HSE predicts that VSi2O6 (P-1, #2) has a theoretical electronic band gap of 3.42 eV. HSE predicts that Rb2HgF4 (I4/mmm) has a theoretical electronic band gap of 3.57 eV. r²SCANh predicts that SrBiO2I (Cmcm) has a theoretical electronic band gap of 3.97 eV. HSE gives RbF (Pm-3m) a theoretical electronic band gap of 8.61 eV. In experiments on RbF (Fm-3m), the band gap is 10.0 eV (approximate value). r²SCAN predicts that Fe6C (C2/m) has a theoretical electronic band gap of 0.00 eV. r²SCAN gives LiBeF3 (Pnma, #62) a theoretical electronic band gap of 10.49 eV. GGA-PBE gives WC (Fm-3m, #225) (no spin) a theoretical electronic band gap of 0.00 eV. Experimentally, WC (cubic, Fm-3m) has a band gap of 0 eV (a metal, no gap). HSE predicts that CsLuSeBr2 (Pnma, #62) has a theoretical electronic band gap of 3.84 eV. r²SCAN+U gives LaFeMoO6 (P2_1/m, #11) a theoretical electronic band gap of 2.05 eV. HSE gives double perovskite Cs2NaYCl6 a theoretical electronic band gap of 6.51 eV. HSEsol gives Na3As (P6_3/mmc, #194) a theoretical electronic band gap of 0.74 eV. HSE predicts that Rb2HgPdCl6 (I4/m) has a theoretical electronic band gap of 2.30 eV.